We ran PBE0 on PbTl₂Br₄ (C2/m) and found that its calculated band gap is 3.6 eV.